crystal, system, theory, remark, result
near-interface C dangling bond with three Si neighbours at nitrided SiO₂ on the (0001) and (000-1) faces of 4H-SiC, "0.9 Å into the 4H-SiC from interface 2, the C face, (000-1), of 4H-SiC against nitrided SiO2, total charge 0, reaction: C• + H2 → C-H + H", HSE06, one path at one site in one model; this method missed its lab check, "initial-state energy, E_IS, with the lone neutral dangling bond and H₂ in the gas phase as the energy zero 0.69 eV; transition-state energy relative to the isolated neutral dangling bond and gas-phase H₂ 0.82 eV; final-state energy, E_FS, with the bare neutral dangling bond and H₂ in the gas phase as the energy zero 0.69 eV; reaction energy from isolated reactants to isolated products 0.21 eV"
Ga3≡N• dangling bond near the SiO₂/polar Al₀.₂₅Ga₀.₇₅N interfaces, "0.9 Å into the Al0.25Ga0.75N from interface 2, the N face, (000-1), of Al0.25Ga0.75N against SiO2, total charge 0, reaction: N• + H2 → N-H + H", HISS, one path at one site in one model; not checked against measurements, "initial-state energy, E_IS, with the lone neutral dangling bond and H₂ in the gas phase as the energy zero -0.01 eV; final-state energy, E_FS, with the bare neutral dangling bond and H₂ in the gas phase as the energy zero -0.45 eV; reaction energy from isolated reactants to isolated products -0.47 eV"
Si_2O≡Si dangling bond near the Si(001)/HfO₂ interface, "0.4 Å into the Si from interface 1, the upper (001) face of Si against HfO2, total charge 0, reaction: Si• + H2 → Si-H + H", HISS, "one path at one site in one model; the released atom ends up bonded, not free; an end point may not be fully relaxed; the same calculation in HSE06 missed its lab check", "initial-state energy, E_IS, with the lone neutral dangling bond and H₂ in the gas phase as the energy zero 0.20 eV; reaction energy from isolated reactants to isolated products 0.85 eV"
a Si dangling bond (backed by three Si) near the interface of SiO2 on Si(001), "0.7 Å into the Si from interface 2, total charge 0, reaction: Si• + H2 → Si-H + H", HSE06, "one path at one site in one model; the released atom ends up bonded, not free; an end point may not be fully relaxed; this method missed its lab check", "initial-state energy, E_IS, with the lone neutral dangling bond and H₂ in the gas phase as the energy zero 0.04 eV; reaction energy from isolated reactants to isolated products 1.12 eV"
a Si dangling bond (backed by two Si and one O) near the interface of HfO2/nitrided SiO2 on Si(001), "0.4 Å into the Si from interface 4, the lower (001) face of Si against SiO2, total charge 0, reaction: Si• + H2 → Si-H + H", HISS, "one path at one site in one model; the released atom ends up bonded, not free; the same calculation in HSE06 missed its lab check", "initial-state energy, E_IS, with the lone neutral dangling bond and H₂ in the gas phase as the energy zero 0.00 eV; reaction energy from isolated reactants to isolated products 0.81 eV"
"near-interface Ga dangling bond backed by three As, HfO₂ on GaAs(110)", "1.0 Å into the GaAs from interface 1, the upper (110) face of GaAs against HfO2, total charge 0, reaction: Ga• + H2 → Ga-H + H", LC-ωPBE, "one path at one site in one model; the H2 is bound to the site; the released atom ends up bonded, not free; an end point may not be fully relaxed; not checked against measurements", "initial-state energy, E_IS, with the lone neutral dangling bond and H₂ in the gas phase as the energy zero 0.45 eV; transition-state energy relative to the isolated neutral dangling bond and gas-phase H₂ 1.19 eV; reaction energy from isolated reactants to isolated products 1.18 eV"
an N dangling bond (backed by two Si and one Ga) near the interface of Si3N4 on the polar faces of GaN, "1.1 Å into the amorphous Si3N4 from interface 1, the Ga face, (0001), of GaN against Si3N4, total charge 0, reaction: N• + H2 → N-H + H", LC-ωPBE, "one path at one site in one model; the released atom ends up bonded, not free; an end point may not be fully relaxed; not checked against measurements", "initial-state energy, E_IS, with the lone neutral dangling bond and H₂ in the gas phase as the energy zero 1.88 eV; reaction energy from isolated reactants to isolated products 0.13 eV"
Ge dangling bond with three Ge back-bonds in the near-interface region of Ge(001) covered by GeO₂, "1.5 Å into the Ge from interface 2, total charge 0, reaction: Ge• + H2 → Ge-H + H", HSE06, "one path at one site in one model; the released atom ends up bonded, not free; the reactants have a lower arrangement; not checked against measurements", "initial-state energy, E_IS, with the lone neutral dangling bond and H₂ in the gas phase as the energy zero 0.32 eV"
"undercoordinated Si atom (two bonds to O, one to Si, one dangling) near the boundary between SiO₂ and the (110) surface of Si₀.₇₅Ge₀.₂₅ strained to a Si substrate", "1.4 Å into the amorphous SiO2 from interface 1, total charge 0, reaction: Si• + H2 → Si-H + H", RPBE, "one path at one site in one model; the released atom ends up bonded, not free; the same calculation in HSE06 missed its lab check", "initial-state energy, E_IS, with the lone neutral dangling bond and H₂ in the gas phase as the energy zero 0.38 eV; transition-state energy relative to the isolated neutral dangling bond and gas-phase H₂ 1.42 eV; final-state energy, E_FS, with the bare neutral dangling bond and H₂ in the gas phase as the energy zero 0.42 eV; reaction energy from isolated reactants to isolated products 1.00 eV"
"N dangling bond bonded to two Ga and one Al, close to the interface of Si₃N₄ on polar Al₀.₂₅Ga₀.₇₅N faces", "0.8 Å into the Al0.25Ga0.75N from interface 2, the N face, (000-1), of Al0.25Ga0.75N against Si3N4, total charge 0, reaction: N• + H2 → N-H + H", LC-ωPBE, "one path at one site in one model; the released atom ends up bonded, not free; not checked against measurements", "initial-state energy, E_IS, with the lone neutral dangling bond and H₂ in the gas phase as the energy zero 0.15 eV; final-state energy, E_FS, with the bare neutral dangling bond and H₂ in the gas phase as the energy zero -0.23 eV; reaction energy from isolated reactants to isolated products -0.43 eV"